Calculated properties

crystal  case  theory  remark  nuclear quadrupole coupling constant C_Q of ¹⁷O [MHz]
amorphous oxide with a metal composition of In:Ga:Zn = 4:2:3  O atom (bonded to 1 In, 1 Ga and 2 Zn at 1.84 to 2.27 Å), pristine structure from quench run 5  r2SCAN with semicore states  such values missed their lab check; a learned potential made the glass  -4.52